TiV3Co2Pd2Si4 in Pm by SevenNet-l3i5 (machine-learned potential) => formation energy from the elements -0.62 eV/atom
cubic ScB12 (0 0 1) surface in Fm-3m, cubic, 11.1 Å thin film by DFT (PBEsol) => vacuum work function 5.45 eV
Si3N4, (0001)-oriented film, ca. 7 Å thick, outermost nitrogen exchanged for phosphorus by HSE06@PBE => computed bandgap energy 2.81 eV
cubic CeB6 in Pm-3m, cubic by DFT-LDA (remark: doubtful: it includes the strain energy of another functional's geometry) => formation energy from the elements -0.49 eV/atom [experiment: formation enthalpy = -81 kcal/mol, or -0.502 eV/atom (298 K)]
monoclinic Pb2Be2MgS5 (1 0 0) surface in C2/m, monoclinic, 6.4 Å thin film by DFT (PBEsol) (remark: doubtful: it includes the strain energy of another functional's geometry) => surface formation energy 0.17 J/m2
orthorhombic CrZn2Te3 (0 1 0) surface in Imm2, orthorhombic, 19.8 Å thin film by DFT (PBE) => mean density of states in a window of roughly ±0.2 eV centred on EF 0.446 states/eV per atom, DOS spin polarization near EF 100 %, largest on-site spin moment 3.620 μ_B
orthorhombic FeNiF4 in Cmmm, orthorhombic by AM05 (remark: doubtful: the moment doesn't fit the electron count, so bands are partly filled on this k-mesh) => largest on-site spin moment 3.680 μ_B
orthorhombic Ba3SrZr2O8 in Amm2, orthorhombic by mBJ => computed bandgap energy 4.08 eV
chalcopyrite MgSiP2 in I-42d by DFT (PBEsol) => a-axis length 5.735 angstrom, length of lattice vector c 10.08 angstrom [experiment: a = 5.718 Å (chalcopyrite, 298 K)]
Ni2CuSn in Amm2, Ga substituting for Sn (site 1 of 2), 1 in 8 by DFT (PBE) => substitution energy -0.39 eV
rhombohedral HfZrC2 (10-10) surface in R-3m, rhombohedral, 4.7 Å thin film by DFT (PBEsol) => mean density of states in a window of roughly ±0.2 eV centred on EF 0.827 states/eV per atom
zinc-blende CuCl in F-43m, S substituting for Cl, 1 in 16 by DFT (PBEsol) (remark: doubtful: it includes the strain energy of another functional's geometry) => substitution energy 0.37 eV
tetragonal Mg2Ag (0 0 1) surface in I4/mmm, tetragonal, 10.1 Å thin film by r²SCAN+D3(BJ) => mean density of states in a window of roughly ±0.2 eV centred on EF 0.296 states/eV per atom
half-Heusler MgCuBi, neutral V(Bi), 24 atoms per supercell, pure elements as reference by PBE+D3 => formation energy 2.50 eV
orthorhombic GeS in Pnma, orthorhombic, 2D sheet, 2 ML by rev-vdW-DF2 => cleaving energy 0.52 J/m2
orthorhombic Sn3ZnO4 in Pmm2, orthorhombic by rVV10 => formation energy from the elements -1.35 eV/atom
orthorhombic Ni2AlAs in Pmc21, orthorhombic by optB88-vdW => mean density of states in a window of roughly ±0.2 eV centred on EF 0.386 states/eV per atom
Ruddlesden-Popper Ba2SnO4 (0 0 1) surface, 6.6 Å thin film by vdW-DF-cx => ionization potential 3.36 eV
tetragonal LaBC in I4mm, tetragonal by PET-OMAD-S (machine-learned potential) => atomic volume 17.7 Å^3/atom
rhombohedral ScSbSe2Te in R3m, rhombohedral, 2D sheet, 2 ML by PBE+D3(BJ) (remark: doubtful) => vacuum work function 6.02 eV
HfSSe in P2/m, sheet, 2 layers by r²SCAN+D3(BJ) => ionization potential 6.11 eV
1T-PtTe2 (11-20) surface, 10.1 Å thin film by DFT (PBEsol) => mean density of states in a window of roughly ±0.2 eV centred on EF 0.469 states/eV per atom
tetragonal AgAu in P4/mmm, tetragonal by r2SCAN meta-GGA (remark: doubtful: it includes the strain energy of another functional's geometry) => mixing energy relative to Au and Ag in the Fm-3m structure -83.77 meV/atom
monoclinic YGaAlN3 in Cc, monoclinic by DFT (PBE) => atomic volume 13.1 Å^3/atom